ωB97M-V//r2SCAN+rVV10 with a CCSD(T) cluster correction gives the reaction O-Si(OEt)3* + H2O + H2O → O-Si(OH)(OEt)2* + EtOH + H2O (co-reactant's ligand exchange; following O-H* + Si(OEt)4 → O-Si(OEt)3* + EtOH; the grafted Si is bonded to one O of the surface) on α-cristobalite SiO2(101) with 4.9 Q3 silanols (single Si-OH) per nm² (periodic surface cell, 1.63 nm²) (remark: r2SCAN+rVV10 missed its lab check on barriers; a lower path may exist) an activation barrier from the adsorbed state of 1.68 eV, an apparent barrier referenced to separated reactants of 0.56 eV, a backward barrier from the adsorbed products of 0.93 eV and a ΔE‡_overall, largest rise from any state to a subsequent one, desorption step included of 1.68 eV.